Simulation summary

Crystal & Symmetry & Case & Functional & Remark & Surface energy σ [J m⁻²] & experiment \\
\hline
MnP-type GeRh(001) surface & - & 9.7 Å film & GGA-PBE & - & 1.47 & - \\
ordered Sn$_{0.5}$Ge$_{0.5}$O$_{2}$(100) surface & Cmmm & 6.5 Å film & PET-OMAD-S (machine-learned potential) & - & 1.01 & - \\
TiO2 & P6222 & (11-20) surface, 9.5 Å film & r²SCAN & - & 0.70 & TiO2 (rutile, P42/mnm): mean surface energy 2.2 J/m² (anhydrous surface) \\
niccolite (AsNi) & - & (11$\bar{2}$0)-oriented surface, 11.0 Å film & GGA-PBEsol & - & 1.19 & - \\
Sc2O3 & P-3m1 & (0001) surface, 5.5 Å film & PW91 & doubtful: it includes the strain energy of another functional's geometry & 0.34 & - \\
Cd$_{2}$Pb$_{3}$S$_{3}$Te$_{2}$(11$\bar{2}$0) surface & R3m & 4.2 Å film & PET-OMAD-S (machine-learned potential) & - & 0.18 & - \\
Al$_{3}$IrRh$_{2}$(001) surface & C2/m & 12.6 Å film & GGA-PBE & doubtful: it includes the strain energy of another functional's geometry & 1.85 & - \\
hexagonal CrSi$_{2}$(0001) surface & - & 4.2 Å film & LAK & doubtful: it includes the strain energy of another functional's geometry & 1.58 & - \\
O$_{2}$SnSr(010) surface & P2$_{1}$/m & 4.4 Å film & GGA-PBEsol & - & 0.30 & - \\
GePtZr(110) surface & F$\bar{4}$3m & 10.8 Å film & GGA-PBEsol & - & 2.13 & - \\
ZrSiC2 & P63mc & (10-10) surface, 5.7 Å film & GGA-PBEsol & - & 1.44 & - \\
CHf$_{2}$N$_{3}$Ti$_{2}$(11$\bar{2}$0) surface & R$\bar{3}$m & 6.3 Å film & optB88-vdW & doubtful: it includes the strain energy of another functional's geometry & 3.19 & - \\
CoFeReTi(110) surface & P4mm & 8.3 Å film & DFT-LDA & - & 2.61 & - \\
ordered Mg$_{0.75}$Zn$_{0.25}$S(11$\bar{2}$0) surface & R$\bar{3}$m & 5.5 Å film & PET-OMAD-S (machine-learned potential) & - & 1.02 & - \\
bcc K(110) surface & - & 14.9 Å film & GGA-PBEsol & doubtful: it includes the strain energy of another functional's geometry & 0.12 & K (bcc, Im-3m): mean surface energy 0.149 J/m² \\
hexagonal NiSe(10$\bar{1}$0) surface & P6$_{3}$/mmc & 15.8 Å film & PET-OMat-S (machine-learned potential) & - & 0.45 & - \\
Ag$_{2}$In$_{5}$(001) surface & C2/m & 7.1 Å film & GGA-PBEsol & - & 0.54 & - \\
GeIrPtSi(110) surface & Pmc2$_{1}$ & 9.3 Å film & r²SCAN+SOC & doubtful: it includes the strain energy of another functional's geometry & 1.51 & - \\
L10 GaTi(110) surface & - & 9.8 Å film & PET-MAD-S 1.6 (machine-learned potential) & - & 1.77 & - \\
AuCuIn$_{2}$(10$\bar{1}$0) surface & P$\bar{3}$m1 & 3.6 Å film & AM05 & doubtful: it includes the strain energy of another functional's geometry & 0.92 & - \\
ordered Rb$_{0.4}$K$_{0.6}$Cl(010) surface & C2/m & 5.3 Å film & GGA-PBEsol & - & 0.19 & - \\
wurtzite AlN & P63mc & (10-10) surface, 8.1 Å film & BLYP & doubtful: it includes the strain energy of another functional's geometry & 2.19 & - \\
Ge$_{2}$HfPt(100) surface & Pmn2$_{1}$ & 7.7 Å film & GGA-PBEsol & doubtful: it includes the strain energy of another functional's geometry & 1.65 & - \\
rock-salt NY(001) surface & Fm$\bar{3}$m & 4.9 Å film & GGA-PBE & - & 0.95 & - \\
low cristobalite (O$_{2}$Si) & - & (001)-oriented surface, 7.1 Å film & BKS (force field) & - & 3.12 & O2Si (phase not stated): mean surface energy 0.287 J/m² (surface free energy in vacuo) \\
KS$_{2}$Y(11$\bar{2}$0) surface & R$\bar{3}$m & 4.1 Å film & r²SCAN & doubtful: it includes the strain energy of another functional's geometry & 0.59 & - \\
bcc Cr(111) surface & - & 6.5 Å film & WC & doubtful: it includes the strain energy of another functional's geometry & 3.88 & Cr (bcc, Im-3m): mean surface energy 2.2 J/m² \\
rhombohedral FLaO(11$\bar{2}$0) surface & - & 6.0 Å film & GGA-PBE & doubtful: it includes the strain energy of another functional's geometry & 0.80 & - \\
NbSn$_{2}$(010) surface & Fddd & 4.9 Å film & GGA-PBE & doubtful: it includes the strain energy of another functional's geometry & 0.98 & - \\
1H-AlCaSi(11$\bar{2}$0) surface & P$\bar{6}$m2 & 10.5 Å film & GGA-PBEsol & - & 1.12 & - \\
BaO$_{3}$Te(001) surface & P2$_{1}$/m & 6.8 Å film & MACE-MPA-0 (machine-learned potential) & - & 0.19 & - \\
wurtzite MgO(10$\bar{1}$0) surface & P6$_{3}$mc & 5.7 Å film & rigid-ion Morse (force field) & - & 1.21 & MgO (Fm-3m): mean surface energy 1 J/m² (298 K, in vacuum) \\